Calculated properties

## orthorhombic RbKAuAs(1 1 0) surface (#40), t_film = 9.7 Å
DFT (PBEsol) results
theoretical E_g: 0.3 eV

## Ta2TiNb3Pt2 (C2)
r2SCAN meta-GGA results
V/N: 17 Å³/atom